A Zn atom (with a share of the trapped electrons; neighbours O at 1.95, 2.00 and 2.09 Å; nearest metal Zn at 2.50 Å; 1.59 Å from the defect) at an O vacancy (charge 0; the missing O was bonded to 1 In, 1 Ga and 2 Zn; nearest metals Zn at 1.6 Å, Ga at 1.8 Å, Zn at 1.8 Å, In at 2.9 Å and Zn at 3.4 Å) in non-crystalline In–Ga–Zn oxide with [In]:[Ga]:[Zn] = 2:1:2 was studied in LAK ΔSCF on r2SCAN geometries (remark: not checked against measurements; a learned potential made the glass), where its E_B(Zn 2p) − ⟨E_B(Zn 2p, defect-free film)⟩ equals -0.26 eV. Within r2SCAN ΔSCF, a Zn atom (neighbours O at 1.86 and 1.99 Å; H at 1.63 and 1.87 Å; nearest metal Zn at 2.84 Å; 1.63 Å from the defect) at an O vacancy holding two H (charge 0; as two H on metals; the missing O was bonded to 2 Ga and 1 Zn; nearest metals Zn at 1.7 Å, Ga at 2.0 Å, Ga at 2.7 Å, Zn at 2.8 Å and Zn at 3.5 Å) in low-density amorphous structure of InGaZnO₄ at 5.24 grams per cubic centimetre (remark: not checked against measurements; a learned potential made the glass; includes a lasting rearrangement of the glass) is found to have an E_B(Zn 2p) − ⟨E_B(Zn 2p, defect-free film)⟩ of 0.67 eV. Within LAK ΔSCF on r2SCAN geometries, a Zn atom (neighbours O at 1.95, 1.98 and 2.08 Å; H at 1.75 Å; nearest metal Zn at 2.80 Å; 1.75 Å from the defect) at interstitial H (charge -1; as H on metal; nearest metals Zn at 1.7 Å, Zn at 1.8 Å, Zn at 2.7 Å, Zn at 3.1 Å and Zn at 3.2 Å) in amorphous In-Ga-Zn oxide (In:Ga:Zn = 5:1:6) (remark: not checked against measurements; a learned potential made the glass; usually not the lowest form at this charge; without the cell's charged background, about 0.2 eV higher per unit of positive charge) is found to have an E_B(Zn 2p) − ⟨E_B(Zn 2p, defect-free film)⟩ of 0.03 eV. A Zn atom (bonded to 1 F at 1.96 Å and 3 O at 2.02 to 2.04 Å; bonded to the added F; 2.3 Å into the amorphous InGa3Zn2O8 from the interface) at an O vacancy with added F (charge +1; 0.8 Å into the amorphous InGa3Zn2O8 from the interface) in a stack of all-amorphous HfO₂-on-InGa₃Zn₂O₈ stack was studied in r2SCAN ΔSCF on HSE06 geometries (remark: atoms' shifts narrowly missed their lab check; one small model of the interface; includes a wider rearrangement of the stack), where its E_B(Zn 2p, with defect) − E_B(Zn 2p, same atom without defect) equals 0.71 eV. Within r2SCAN ΔSCF, a Zn atom (neighbours O at 1.90, 1.92 and 1.94 Å; nearest metal Zn at 2.91 Å; 2.26 Å from the defect) at an O vacancy (charge +2; the missing O was bonded to 1 Ga and 3 Zn; nearest metals Zn at 2.3 Å, Zn at 2.4 Å, Ga at 2.7 Å, Zn at 2.7 Å and Zn at 3.2 Å) in amorphous oxide of Ga and Zn in the atomic ratio 1:5 (remark: not checked against measurements; a learned potential made the glass; without the cell's charged background, about 0.2 eV higher per unit of positive charge) is found to have an E_B(Zn 2p) − ⟨E_B(Zn 2p, defect-free film)⟩ of 1.27 eV. A Zn atom (neighbours O at 1.89, 1.94, 1.97 and 2.32 Å; nearest metal Zn at 3.21 Å; 1.89 Å from the defect) at an O vacancy (charge +2; the missing O was bonded to 1 In, 1 Ga and 2 Zn; nearest metals Zn at 1.9 Å, In at 2.4 Å, Zn at 2.8 Å, Ga at 2.8 Å and Ga at 3.6 Å) in non-crystalline In–Ga–Zn oxide with [In]:[Ga]:[Zn] = 2:1:1 was studied in r2SCAN ΔSCF (remark: not checked against measurements; a learned potential made the glass; includes a lasting rearrangement of the glass; without the cell's charged background, about 0.2 eV higher per unit of positive charge), where its E_B(Zn 2p) − ⟨E_B(Zn 2p, defect-free film)⟩ equals 0.37 eV. A Zn atom (neighbours O at 1.90, 1.96, 1.99 and 2.13 Å; nearest metal Ga at 2.72 Å; 2.5 Å from the defect) at interstitial H (charge +1; as a hydroxyl; nearest metals In at 2.5 Å, Zn at 2.5 Å, In at 2.7 Å, In at 2.7 Å and Zn at 2.7 Å) in non-crystalline In–Ga–Zn oxide with [In]:[Ga]:[Zn] = 1:1:2 was studied in LAK ΔSCF on r2SCAN geometries (remark: not checked against measurements; a learned potential made the glass; without the cell's charged background, about 0.2 eV higher per unit of positive charge), where its E_B(Zn 2p) − ⟨E_B(Zn 2p, defect-free film)⟩ equals 0.46 eV. A Zn atom (bonded to 3 O at 1.90 to 1.92 Å; 2.4 Å into the amorphous In3GaZn2O8 from the interface) in a stack of all-amorphous HfO₂-on-In₃GaZn₂O₈ stack was studied in PBEsol ΔSCF on HSE06 geometries (remark: atoms' shifts narrowly missed their lab check; one small model of the interface), where its Zn 2p core-electron binding energy shift (ΔCEBE), with the a-In₃GaZn₂O₈ interior average set to zero equals 0.69 eV, its initial-state Zn 2p core-level shift with respect to the average line position inside the a-In₃GaZn₂O₈ equals 0.89 eV and its Zn 2p final-state shift vs. the mean BE inside the a-In₃GaZn₂O₈ layer equals -0.20 eV. Within r2SCAN ΔSCF on HSE06 geometries, a Zn atom (bonded to 1 H at 1.80 Å and 3 O at 1.90 to 2.15 Å; bonded to the added H; 0.1 Å into the amorphous InGaZn4O7 from the interface) at an O vacancy with added 2 H (charge +2; 0.1 Å into the amorphous Al2O3 from the interface) in a stack of all-amorphous Al₂O₃-on-InGaZn₄O₇ stack (remark: atoms' shifts narrowly missed their lab check; one small model of the interface; includes a wider rearrangement of the stack; atoms move off their sites) is found to have a Zn 2p CLS vs. mean BE inside defect-free a-InGaZn₄O₇ of 1.06 eV. Within HSE06 ΔSCF on r2SCAN geometries, the metal atom (of those within 4 Å) whose 1s level changes most at interstitial H (charge +1) in non-crystalline In–Ga–Zn oxide with [In]:[Ga]:[Zn] = 1:2:1 (remark: not checked against measurements; a learned potential made the glass; without the cell's charged background, about 0.2 eV higher per unit of positive charge; some sites include a lasting rearrangement of the glass) is found to have a mean Zn 2p core-level binding-energy shift over 5 Zn sites (relative to the Zn mean in the defect-free film) of 0.30 eV, a ΔE_B(Zn 2p) relative to the Zn average in the defect-free film (minimum of 5 Zn sites) of 0.21 eV and a Zn 2p core-level binding energy shift relative to the Zn average in the defect-free film (maximum over 5 sites where the atom is Zn) of 0.41 eV. Within HSE06 ΔSCF on r2SCAN geometries, a Zn atom (neighbours O at 1.82, 1.84 and 1.99 Å; nearest metal Ga at 2.78 Å; 2.66 Å from the defect) at an O vacancy (charge +2; the missing O was bonded to 1 Ga and 2 Zn; nearest metals Zn at 2.4 Å, Ga at 2.5 Å, Zn at 2.7 Å, Zn at 3.0 Å and Zn at 3.4 Å) in non-crystalline In–Ga–Zn oxide with [In]:[Ga]:[Zn] = 5:1:3 (remark: not checked against measurements; a learned potential made the glass; includes a lasting rearrangement of the glass; without the cell's charged background, about 0.2 eV higher per unit of positive charge) is found to have an E_B(Zn 2p) − ⟨E_B(Zn 2p, defect-free film)⟩ of 0.83 eV. Within r2SCAN ΔSCF, a Zn atom (neighbours O at 1.97, 1.98, 2.00 and 2.16 Å; nearest metal Zn at 2.83 Å; 2.3 Å from the defect) at an O vacancy (charge +2; the missing O was bonded to 2 In and 2 Zn; nearest metals Zn at 2.3 Å, In at 2.5 Å, Zn at 2.6 Å, In at 3.1 Å and In at 3.3 Å) in non-crystalline In–Ga–Zn oxide with [In]:[Ga]:[Zn] = 4:2:3 (remark: not checked against measurements; a learned potential made the glass; without the cell's charged background, about 0.2 eV higher per unit of positive charge) is found to have an E_B(Zn 2p) − ⟨E_B(Zn 2p, defect-free film)⟩ of 0.31 eV. Within HSE06 ΔSCF on r2SCAN geometries, a Zn atom (neighbours O at 1.90, 1.96 and 2.03 Å; H at 1.66 Å; nearest metal Zn at 2.71 Å; 1.66 Å from the defect) at interstitial H (charge -1; as H on metal; nearest metals Zn at 1.7 Å, Zn at 1.9 Å, In at 2.5 Å, Zn at 2.6 Å and Zn at 2.7 Å) in amorphous oxide of In and Zn in the atomic ratio 1:5 (remark: not checked against measurements; a learned potential made the glass; usually not the lowest form at this charge; without the cell's charged background, about 0.2 eV higher per unit of positive charge) is found to have an E_B(Zn 2p) − ⟨E_B(Zn 2p, defect-free film)⟩ of -0.40 eV. Within LAK ΔSCF on r2SCAN geometries, a Zn atom (neighbours O at 1.85, 1.88 and 1.93 Å; nearest metal Zn at 2.81 Å; 2.71 Å from the defect) at interstitial H (charge +1; as a hydroxyl; nearest metals Ga at 2.4 Å, Zn at 2.6 Å, Zn at 2.7 Å, Zn at 2.8 Å and Ga at 3.2 Å) in non-crystalline In–Ga–Zn oxide with [In]:[Ga]:[Zn] = 1:3:6 (remark: not checked against measurements; a learned potential made the glass; without the cell's charged background, about 0.2 eV higher per unit of positive charge) is found to have an E_B(Zn 2p) − ⟨E_B(Zn 2p, defect-free film)⟩ of 0.41 eV. Within PBEsol ΔSCF on r2SCAN geometries, Nb on Sn's site next to Zn on Sn's site in rutile SnO2 in P42/mnm (charge -1, atom: Zn with 6 O at 2.04 to 2.32 Å, part of the defect) (remark: such values missed their lab check, which had only other elements) is found to have a Zn 2p binding energy minus that of zinc substituting for tin in charge state -2 of 0.90 eV.